Compound & System & Functional & Remark & net Bader charge of the reacting Mo atom at the TS [e] & net Bader charge of the reacting Hf atom at the TS [e] & net Bader charge of the reacting N atom at the TS [e] \\
\hline
bare molybdenum(110) & reaction Hf(NEtMe)4 → Hf(NEtMe)3* + NEtMe* (Hf(NEtMe)4 = tetrakis(ethylmethylamido)hafnium), 1.12 nm² of surface per supercell & r2SCAN+rVV10 & an unconfirmed saddle; crowded by its periodic images & -0.02 & 2.04 & -1.19 \\